{"compound": "dissociative electron ionisation of an isolated WCl molecule (products: W, Cl⁺, 2 e⁻)", "method": "B2GP-PLYP-D3(BJ)//ωB97X-D3(BJ)", "remark": "not checked against measurements; a ground state's spin is unsure", "minimum energy thermochemically required for the reaction at 0 K [eV]": 17.21}
{"compound": "the gas-phase dissociative electron attachment e⁻ + MoCpMe(CO)3 → MoMe(CO)3⁻ + Cp", "method": "ωB97M-V//ωB97X-D3(BJ)", "remark": "not checked against measurements", "minimum energy thermochemically required for the reaction at 0 K [eV]": 1.57}